First-principles data

We ran r2SCAN meta-GGA on NbNi$_{6}$Ga (space group P4/mmm, No. 123) and found that its interband ε2 (0.5 eV) is 9.3, its interband ε2 (0.75 eV) is 47, its interband ε2 (1 eV) is 74, its interband ε2 (1.25 eV) is 60, its interband ε2 (1.5 eV) is 52 and its interband ε2 (2 eV) is 32.
When Cs2OsP2 (space group Ibam) is calculated with r²SCAN+rVV10, the wavelength (dip in reflectance) is 700 nm and the reflectance (dip in reflectance) is 19 %.
When Ag$_{4}$MnCl$_{6}$F (space group F$\bar{4}$3m, No. 216) is calculated with r²SCAN+U+rVV10, the mean Bader charge (Ag) is 0.68 e, the mean Bader charge (Mn) is 1.53 e, the mean Bader charge (Cl) is -0.58 e and the mean Bader charge (F) is -0.76 e.
When SrCaMgAsP (space group Cmc21) is calculated with HSE06 hybrid DFT, the computed least direct gap is 1.92 eV and the computed band gap with spin-orbit coupling is 1.58 eV.
When Li$_{3}$BiZn$_{2}$O$_{6}$ (space group C2/m, No. 12) is calculated with r²SCAN shifted to the HSE06 gap, the onset of direct absorption at 1 per μm is 3.90 eV, the computed onset above band gap is 0.80 eV, the onset of direct absorption at 10 per μm is 4.19 eV, the direct absorption at 589 nm is 0.00 per μm and the efficiency of an ideal solar cell 0.5 μm thick by direct absorption is 0.5 %.
When PdAu$_{3}$Bi$_{4}$ (space group Pmm2, No. 25) is calculated with r2SCAN meta-GGA, the field gradient Vzz (Pd) is 2.51 ×10²¹ V/m², the field gradient's asymmetry (Pd) is 0.49, the quadrupole coupling size (Pd) is 40.1 MHz and the highest NQR line (Pd) is 11.5 MHz.
When Zr$_{2}$Pt$_{4}$AlSi$_{3}$ (space group P$\bar{4}$m2, No. 115) is calculated with r2SCAN meta-GGA, the bulk modulus is 191 GPa.
We ran r2SCAN meta-GGA on alpha-GaPO4 (space group P3121) and found that its electron mass (in the ab plane) is 0.52 m_e and its electron mass (along c) is 0.49 m_e.
We ran r²SCAN+rVV10 shifted to the HSE06 gap on Sr$_{2}$BiAlSe$_{5}$ (space group Cmc2$_{1}$, No. 36) and found that its computed onset above band gap is 0.23 eV, its onset of direct absorption at 10 per μm is 3.06 eV, its direct absorption at 589 nm is 0.00 per μm and its efficiency of an ideal solar cell 0.5 μm thick by direct absorption is 9.4 %.
We ran r²SCAN+rVV10 on Hf2TeS6 (space group C2/m) and found that its computed band gap is 1.4 eV.
We ran r2SCAN meta-GGA on Rb$_{3}$Gd(BO$_{3}$)$_{2}$ (space group P$\bar{3}$m1, No. 164) and found that its site moments (Gd) is 6.87 μB.
We ran r2SCAN meta-GGA on Pd$_{2}$PtBi (space group Pmma, No. 51) and found that its width of hyperbolic range is 0.00 eV and its mean interband ε2 from 800 to 2500 nm is 57.